## In4Al2B2SbAs7 (space group Amm2)
MACE-MPA-0 (machine-learned potential) results
formation energy: -0.1 eV per atom

## RuCoAl<sub>2</sub> (space group P2<sub>1</sub>)
RPBE results
remark: doubtful: it includes the strain energy of another functional's geometry
formation energy: -0.4 eV per atom

## Cd3SeS2 (space group Imm2)
PET-OMat-S (machine-learned potential) results
formation energy: -0.6 eV per atom

## SiGeO4 (space group P21/c)
MACE-MPA-0+D3(BJ) (machine-learned potential) results
formation energy: -2.1 eV per atom

## AgCu<sub>6</sub> (space group C2/m)
DFT-LDA results
remark: doubtful: it includes the strain energy of another functional's geometry
formation energy: 0.1 eV per atom

## NaNbO<sub>3</sub> (space group R3c)
GGA-PBE results
remark: doubtful: it includes the strain energy of another functional's geometry
formation energy: -2.5 eV per atom
experiment: NaNbO3 (Pbcm): formation enthalpy -1315.9 kJ/mol (298 K)

## LiC6 (space group P6/mmm)
GGA-PBEsol results
formation energy: 0.0 eV per atom

## MgTiO3 (space group C2/m)
r2SCAN meta-GGA results
remark: doubtful: it includes the strain energy of another functional's geometry
formation energy: -3.2 eV per atom
experiment: MgTiO3 (geikelite, R-3): formation enthalpy -1572.8 kJ/mol (298.15 K)

## Ga<sub>2</sub>Al<sub>4</sub>SbPAs<sub>4</sub> (space group C222)
MACE-MPA-0 (machine-learned potential) results
formation energy: -0.4 eV per atom

## AuCu2AsSe3S (space group Cm)
PBE+D4 results
formation energy: 0.0 eV per atom

## TiMo<sub>3</sub>Fe<sub>8</sub> (space group P3m1)
r2SCAN meta-GGA results
remark: doubtful: it includes the strain energy of another functional's geometry
formation energy: 0.4 eV per atom

## Hf4Ti2SiGeO16 (space group Pmmm)
GGA-PBE results
formation energy: -2.9 eV per atom

## La<sub>2</sub>TaSbO<sub>8</sub> (space group Cm)
GGA-PBE results
remark: doubtful: it includes the strain energy of another functional's geometry
formation energy: -2.8 eV per atom

## NbSe<sub>2</sub> (space group P6<sub>3</sub>/mmc), atomically thin sheet, 1-layer
r²SCAN+rVV10 results
formation energy: -0.9 eV per atom

## LaMnRuSi<sub>2</sub> (space group I-4m2)
PET-OMat-S (machine-learned potential) results
formation energy: -0.7 eV per atom

## L11 PtAg (space group R-3m)
GGA-PBEsol results
formation energy: 0.0 eV per atom

## Li3Bi (space group P63/mmc)
PBE+D3(BJ) results
formation energy: -0.6 eV per atom
experiment: Li3Bi (BiF3 type (D0_3), Fm-3m): formation enthalpy -224 kJ/mol (298 K)

## 3R-TaS<sub>2</sub>, atomically thin sheet, 1-layer
WC results
remark: doubtful: it includes the strain energy of another functional's geometry
formation energy: -1.2 eV per atom

## In<sub>3</sub>Al<sub>3</sub>Sb<sub>3</sub>PAs<sub>2</sub> (space group Cm)
GGA-PBE results
formation energy: -0.2 eV per atom

## ZnCdAl4O8 (space group F-43m)
GGA-PBE results
formation energy: -2.5 eV per atom

## NiCuAl (space group P3m1)
PET-OMat-S (machine-learned potential) results
formation energy: -0.2 eV per atom

## NaO<sub>3</sub>Cl (space group P2<sub>1</sub>/m)
GGA-PBE results
remark: doubtful: it includes the strain energy of another functional's geometry
formation energy: -0.6 eV per atom
experiment: NaO3Cl (cubic, P213): formation enthalpy -365.8 kJ/mol

## rutile-type WO<sub>2</sub>
GGA-PBEsol results
remark: doubtful: it includes the strain energy of another functional's geometry
formation energy: -2.0 eV per atom
experiment: WO2 (P21/c): formation enthalpy -570 kJ/mol (298 K)

## In5Ga3Te8 (space group C2)
SCAN results
remark: doubtful: it includes the strain energy of another functional's geometry
formation energy: -0.3 eV per atom